[RPBE] a 2-atom Sb cluster on bare TiN(100), lowest form found, unreacted with the surface (remark: the same calculation in r2SCAN+rVV10 missed its lab check): energy gain per atom on clustering of isolated adatoms (positive if clustering is favorable) = 0.06 eV, reaction energy for cluster(N) → cluster(N−1) + isolated adatom, all adsorbed = 0.12 eV, per-atom atomization energy of the supported cluster, to free atoms and the bare surface = 1.92 eV
[r²SCAN+rVV10] 2-atom rhodium nucleus on clean θ-TaN(0001) (Ta-terminated), lowest-energy geometry found, no chemical reaction with the support (remark: this method missed its lab check; the program warned about an electronic state; the slab's magnetism may be an artefact): energy gain per atom on clustering of isolated adatoms (positive if clustering is favorable) = -0.06 eV, reaction energy for cluster(N) → cluster(N−1) + isolated adatom, all adsorbed = -0.13 eV, E_form per atom (vs. bulk metal) = -0.90 eV, per-atom atomization energy of the supported cluster, to free atoms and the bare surface = 6.69 eV
[rev-vdW-DF2] 6-atom silver cluster on the bare (0001) face of β-Si₃N₄, lowest-energy geometry found, no chemical reaction with the support (remark: the same calculation in r2SCAN+rVV10 missed its lab check; the surface is metastable, as it has a lower form): energy gain per atom on clustering of isolated adatoms (positive if clustering is favorable) = 0.37 eV, reaction energy for cluster(N) → cluster(N−1) + isolated adatom, all adsorbed = 0.48 eV, E_form per atom (vs. bulk metal) = 0.33 eV, per-atom atomization energy of the supported cluster, to free atoms and the bare surface = 2.43 eV, fragmentation energy, N → 4 + 2 atoms, both fragments adsorbed = 0.50 eV, fragmentation energy, N → 3 + 3 atoms, both fragments adsorbed = 0.59 eV
[PBEsol] Co2 cluster on H-terminated Si(110) (one H per top Si atom), best structure found, including reacted configurations (remark: the same calculation in r2SCAN+rVV10 missed its lab check; it reacts with the surface, and a lower structure may well be missing): energy gain per atom on clustering of isolated adatoms (positive if clustering is favorable) = 0.40 eV, E_form per atom (vs. bulk metal) = 1.10 eV, per-atom atomization energy of the supported cluster, to free atoms and the bare surface = 4.72 eV
[r²SCAN+rVV10] cluster of 4 Ir atoms on α-cristobalite SiO₂(101) terminated by 2.4 OSi(CH3)3 and 2.4 OH groups per square nanometer, lowest-energy geometry found, no chemical reaction with the support (remark: this method missed its lab check; may include a change of the surface itself; an atom lies within the surface; rests on an intact structure that is metastable against reacting with the surface; the flat form isn't level): energy gain per atom on clustering of isolated adatoms (positive if clustering is favorable) = 2.08 eV, reaction energy for cluster(N) → cluster(N−1) + isolated adatom, all adsorbed = 2.89 eV, E_form per atom (vs. bulk metal) = 3.66 eV, per-atom atomization energy of the supported cluster, to free atoms and the bare surface = 3.92 eV, fragmentation energy, N → 2 + 2 atoms, both fragments adsorbed = 4.29 eV
[RPBE] aluminum cluster containing 4 atoms, supported on copper(111), lowest-energy geometry found, no chemical reaction with the support (remark: the same calculation in r2SCAN+rVV10 missed its lab check; a larger cell may hold a lower, longer shape): energy gain per atom on clustering of isolated adatoms (positive if clustering is favorable) = 0.34 eV, reaction energy for cluster(N) → cluster(N−1) + isolated adatom, all adsorbed = 0.55 eV, E_form per atom (vs. bulk metal) = 0.18 eV, per-atom atomization energy of the supported cluster, to free atoms and the bare surface = 2.97 eV, fragmentation energy, N → 2 + 2 atoms, both fragments adsorbed = 0.70 eV
[PBEsol] 6-atom Mo nucleus on F-covered α-Al₂O₃(0001) with an areal density of 15.3 bridging F atoms per nm², lowest-energy geometry found, no chemical reaction with the support (remark: the same calculation in r2SCAN+rVV10 missed its lab check): energy gain per atom on clustering of isolated adatoms (positive if clustering is favorable) = 3.83 eV, E_form per atom (vs. bulk metal) = 3.28 eV, per-atom atomization energy of the supported cluster, to free atoms and the bare surface = 3.84 eV, fragmentation energy, N → 4 + 2 atoms, both fragments adsorbed = 5.97 eV, fragmentation energy, N → 3 + 3 atoms, both fragments adsorbed = 7.80 eV